Simulation summary

According to r2SCAN, Mn2FePd3Ni6 (Amm2, no. 38) has a lattice parameter a of 3.601 angstrom, a b-axis lattice constant of 5.241 angstrom and a cell parameter along the c axis of 15.70 angstrom.